Calculated properties

NiO$_{3}$Sb (space group R3c, No. 161) | DFT (PBEsol) (remark: not the ground state) | ρ$_{calc}$ 6.617 g cm⁻³ | avg. NN distance r$_{NN}$ 2.043 Å | a-axis lattice constant 5.289 Å | lattice constant c 14.20 Å | ⟨d$_{NN}$⟩ (Sb site, 6-fold coordination) 2.128 Å
GaAl6NAs6 (space group Cm) | r2SCAN meta-GGA | ρ$_{calc}$ 4.015 g cm⁻³ | avg. NN distance r$_{NN}$ 2.294 Å | a-axis lattice constant 12.85 Å | lattice constant b 3.897 Å | lattice constant c 11.52 Å | lattice angle β of the conventional cell 94.83 degrees
Na2PbCuBr6 (space group Fm-3m) | r2SCAN meta-GGA | ρ$_{calc}$ 4.134 g cm⁻³ | avg. NN distance r$_{NN}$ 2.847 Å | a-axis lattice constant 10.86 Å | ⟨d$_{NN}$⟩ (Na site, 12-fold coordination) 3.841 Å
ordered GaTe$_{0.25}$Se$_{0.25}$S$_{0.5}$ (space group P3m1, No. 156) | r²SCAN+D3(BJ) | ρ$_{calc}$ 4.682 g cm⁻³ | avg. NN distance r$_{NN}$ 2.428 Å | a-axis lattice constant 3.756 Å | lattice constant c 15.95 Å | ⟨d$_{NN}$⟩ (Ga site, 4-fold coordination) 2.445 Å
AgBr$_{2}$HMg (space group Pmmm, No. 47) | DFT (PBEsol) | ρ$_{calc}$ 4.991 g cm⁻³ | avg. NN distance r$_{NN}$ 2.427 Å | a-axis lattice constant 3.610 Å | lattice constant b 3.621 Å | lattice constant c 7.457 Å | ⟨d$_{NN}$⟩ (Ag site, 8-fold coordination) 3.061 Å
O$_{3}$SrZr (space group R3m, No. 160) | DFT (PBE) | ρ$_{calc}$ 5.154 g cm⁻³ | avg. NN distance r$_{NN}$ 2.185 Å | a-axis lattice constant 5.895 Å | lattice constant c 7.286 Å | ⟨d$_{NN}$⟩ (Zr site, 6-fold coordination) 2.094 Å [measured: O3SrZr (Pnma): density 5.48 g/cm³]
Sn (space group P6$_{3}$/mmc, No. 194) | DFT (PBEsol) (remark: doubtful) | ρ$_{calc}$ 5.656 g cm⁻³ [measured: Sn (β (white, tetragonal), I41/amd): density 7.298 g/cm³]
PbSn (space group Pm$\bar{3}$m, No. 221) | r2SCAN meta-GGA | ρ$_{calc}$ 9.309 g cm⁻³ | avg. NN distance r$_{NN}$ 3.355 Å | a-axis lattice constant 3.874 Å | shortest distance between lead and a neighbouring atom 3.355 Å
ordered Hf$_{0.5}$Ti$_{0.5}$WSi$_{4}$ (space group Amm2, No. 38) | DFT (PBEsol) | ρ$_{calc}$ 7.854 g cm⁻³ | avg. NN distance r$_{NN}$ 2.518 Å | a-axis lattice constant 7.746 Å | lattice constant b 3.431 Å | lattice constant c 13.03 Å | ⟨d$_{NN}$⟩ (W site, 10-fold coordination) 2.640 Å
AuCu3-type ScIn3 (space group Pm-3m) | DFT (PBE) | ρ$_{calc}$ 6.917 g cm⁻³ | avg. NN distance r$_{NN}$ 3.209 Å | a-axis lattice constant 4.538 Å | ⟨d$_{NN}$⟩ (In site, 12-fold coordination) 3.209 Å [measured: a = 4.477 Å (Cu3Au type)]
InS$_{3}$Sc$_{3}$Se$_{3}$ (space group R3m, No. 160) | PBE+D3(BJ) | ρ$_{calc}$ 4.298 g cm⁻³ | avg. NN distance r$_{NN}$ 2.590 Å | a-axis lattice constant 3.795 Å | lattice constant c 54.14 Å | ⟨d$_{NN}$⟩ (Sc site, 6-fold coordination) 2.659 Å
As (space group Pm$\bar{3}$m, No. 221) | r2SCAN meta-GGA | ρ$_{calc}$ 6.276 g cm⁻³ | avg. NN distance r$_{NN}$ 2.706 Å | a-axis lattice constant 2.706 Å | ⟨d$_{NN}$⟩ (As site, 6-fold coordination) 2.706 Å [measured: As (rhombohedral, R-3m): density 5776 kg/m³, or 5.776 g/cm³]
Al3P2As (space group Imm2) | DFT-LDA | ρ$_{calc}$ 2.885 g cm⁻³ | avg. NN distance r$_{NN}$ 2.369 Å | a-axis lattice constant 3.898 Å | lattice constant b 11.69 Å | lattice constant c 5.505 Å | ⟨d$_{NN}$⟩ (Al site, 4-fold coordination) 2.386 Å
Nb$_{2}$Se$_{5}$ (space group I4/mmm, No. 139) | DFT (PBEsol) | ρ$_{calc}$ 3.530 g cm⁻³ | avg. NN distance r$_{NN}$ 2.431 Å | a-axis lattice constant 6.761 Å | lattice constant c 11.95 Å | ⟨d$_{NN}$⟩ (Se site, 2-fold coordination) 2.449 Å
ordered VPtS$_{0.5}$Se$_{3.5}$ (space group P3m1, No. 156) | PBE+D3(BJ) | ρ$_{calc}$ 7.561 g cm⁻³ | avg. NN distance r$_{NN}$ 2.493 Å | a-axis lattice constant 3.601 Å | lattice constant c 21.06 Å | ⟨d$_{NN}$⟩ (V site, 6-fold coordination) 2.505 Å
BiF$_{6}$Tl$_{3}$ (space group Fm$\bar{3}$m, No. 225) | DFT (PBE) | ρ$_{calc}$ 6.585 g cm⁻³ | avg. NN distance r$_{NN}$ 2.546 Å | a-axis lattice constant 9.811 Å | ⟨d$_{NN}$⟩ (Bi site, 6-fold coordination) 2.267 Å